Task: estimate the r2SCAN result for an In atom (bonded to 5 O; to 6 O without the defect; 3.16 Å from the defect) at interstitial H (charge -1; as a hydroxyl; nearest metals In at 2.6 Å, In at 2.7 Å, In at 2.7 Å, In at 2.8 Å and In at 2.9 Å) in a-InGaZnO (In:Ga:Zn = 2:3:1) (remark: not checked against measurements; a learned potential made the glass; it may ionize in a larger cell; metals trap two of the electrons, and in HSE06 such forms are almost never as stable as charge +1; includes a lasting rearrangement of the glass; without the cell's charged background, about 0.2 eV higher per unit of positive charge; with the core hole its sign may differ).
Answer: In 1s binding energy shift in the initial-state approximation, relative to the In mean in the pristine film -0.02 eV and In 1s binding energy shift in the initial-state approximation, relative to the same atom without the defect -0.05 eV